DFT results

According to HSE06 hybrid DFT, Ba3Sr3SnPb2Ge3 (C2) (remark: doubtful: it includes the strain energy of another functional's geometry) has a formation energy referenced to the Amm2 phases of BaSrSnGe and BaSrPbGe of 0.240 meV per atom.